DFT results

a Ga vacancy with added 2 H near the interface of amorphous Al2O3 on amorphous InGa3Zn2O8 (2.2 Å into the amorphous InGa3Zn2O8 from interface 1) was studied in HISS (remark: one site in one model; a metastable level in HSE06; the glass itself may hold the carrier; the same calculation in HSE06 missed its lab check), where its transition level above valence band of amorphous InGa3Zn2O8 (0/-1) equals 0.98 eV.
Within HSE06, V_O defect in the interface region of a-HfO2 on a-InGa3Zn2O8 (6.3 Å into the amorphous InGa3Zn2O8 from interface 1) (remark: one site in one model; a metastable level; this method missed its lab check) is found to have a transition level above valence band of amorphous InGa3Zn2O8 (+1/0) of 1.34 eV.